face-centered cubic Pt by r2SCAN -> electronic density of states near the Fermi level (within about 0.2 eV) 1.741 states/eV per atom, mean carrier speed at the Fermi energy 4.296 10⁵ m/s, Drude plasma energy ħω_p averaged over directions 8.851 eV, direction-averaged ρλ 3.612 10⁻¹⁶ Ω m² [experiment: plasma energy = 5.1 eV]
cubic Pd (No. 225), +2.25% biaxial strain in the (001) plane, other dimensions held by r2SCAN -> electronic density of states near the Fermi level (within about 0.2 eV) 2.149 states/eV per atom, mean carrier speed at the Fermi energy 2.778 10⁵ m/s, Drude plasma energy ħω_p averaged over directions 6.975 eV, ħω_p,ab 6.980 eV, Drude plasma energy ħω_p along the c axis 6.966 eV, direction-averaged ρλ 4.612 10⁻¹⁶ Ω m² [experiment: unstrained Pd (Fm-3m): plasma energy = 6.5 eV (crystalline, Drude range up to 0.16 eV, damping 0.16 eV, optical), plasma energy = 5.5 eV, plasma energy = 5.67 eV (from infrared Drude fit, optical)]
cubic NaAg2Sb (No. 225) by r2SCAN -> electronic density of states near the Fermi level (within about 0.2 eV) 0.094 states/eV per atom
Ag (Fm-3m), +3% shear strain between [110] and [001] by r2SCAN -> electronic density of states near the Fermi level (within about 0.2 eV) 0.256 states/eV per atom, mean carrier speed at the Fermi energy 14.69 10⁵ m/s, Drude plasma energy ħω_p averaged over directions 9.329 eV, direction-averaged ρλ 8.521 10⁻¹⁶ Ω m², τ 0.787 GPa [experiment: unstrained Ag (Fm-3m): plasma energy = 9.2 eV (optical constants)]
fluorite-type ScH2 by PBE -> electronic density of states near the Fermi level (within about 0.2 eV) 0.236 states/eV per atom, mean carrier speed at the Fermi energy 5.623 10⁵ m/s
tetragonal HfZrW2N4 (No. 119) by PBE -> electronic density of states near the Fermi level (within about 0.2 eV) 0.512 states/eV per atom
trigonal SrMg2Si2 (No. 164) by PBE -> electronic density of states near the Fermi level (within about 0.2 eV) 0.950 states/eV per atom
LaRu2Si2 (I4/mmm) by PBE -> electronic density of states near the Fermi level (within about 0.2 eV) 0.448 states/eV per atom
rhombohedral HfTiSi (No. 160) by PBE -> electronic density of states near the Fermi level (within about 0.2 eV) 0.433 states/eV per atom, mean carrier speed at the Fermi energy 2.485 10⁵ m/s
tetragonal NiRhAl2 (No. 123) by PBEsol -> electronic density of states near the Fermi level (within about 0.2 eV) 0.503 states/eV per atom, mean carrier speed at the Fermi energy 5.285 10⁵ m/s, Drude plasma energy ħω_p averaged over directions 6.063 eV, ħω_p,ab 6.694 eV, Drude plasma energy ħω_p along the c axis 4.548 eV, direction-averaged ρλ 8.485 10⁻¹⁶ Ω m²
AlB2-type HfB2 (P6/mmm), +4.5% shear strain between [1-100] and [11-20] by r2SCAN -> electronic density of states near the Fermi level (within about 0.2 eV) 0.093 states/eV per atom, Drude plasma energy ħω_p averaged over directions 4.729 eV, direction-averaged ρλ 22.33 10⁻¹⁶ Ω m², strain energy 17.28 meV per atom, τ 12.50 GPa
AuGa2 (Fm-3m), at 10 GPa by PBE+D3 -> electronic density of states near the Fermi level (within about 0.2 eV) 0.268 states/eV per atom, mean carrier speed at the Fermi energy 11.73 10⁵ m/s
cubic MgPtSb (No. 216), on the lattice of MgAgSb by LDA -> electronic density of states near the Fermi level (within about 0.2 eV) 0.427 states/eV per atom, mean carrier speed at the Fermi energy 7.630 10⁵ m/s
tetragonal TiNbMoAl5 (No. 123) by LDA -> electronic density of states near the Fermi level (within about 0.2 eV) 0.608 states/eV per atom
tetragonal PbTiSe3 (No. 99) by PBE -> electronic density of states near the Fermi level (within about 0.2 eV) 0.125 states/eV per atom
hcp Lu by PBE -> electronic density of states near the Fermi level (within about 0.2 eV) 1.729 states/eV per atom, mean carrier speed at the Fermi energy 2.918 10⁵ m/s